First-principles data

Task: estimate the transition-state theory on r²SCAN-D4//PBE0-D3(BJ) result for the gas-phase reaction GeCl4 + NH3 → GeCl3(NH2) + HCl (remark: not checked against measurements; the barrier from the reactants' complex may be much higher).
Answer: log10 of the pseudo-first-order rate coefficient (s⁻¹) at 200 °C under 100 Pa of the co-reactant -3.8, log10 of the pseudo-first-order rate coefficient (s⁻¹) at 300 °C under 100 Pa of the co-reactant -2.7 and log10 of the pseudo-first-order rate coefficient (s⁻¹) at 400 °C under 100 Pa of the co-reactant -1.9

Task: estimate the transition-state theory on PBE0-D3(BJ) result for the gas-phase reaction Ir(C5Me5)(CO)2 + H2 → IrH(CO)2 + C5Me5H (remark: not checked against measurements; the saddle lies below the separated products; oxidative addition wasn't searched).
Answer: log10 of the pseudo-first-order rate coefficient (s⁻¹) at 200 °C under 100 Pa of the co-reactant -12.9, log10 of the pseudo-first-order rate coefficient (s⁻¹) at 300 °C under 100 Pa of the co-reactant -9.2 and log10 of the pseudo-first-order rate coefficient (s⁻¹) at 400 °C under 100 Pa of the co-reactant -7.3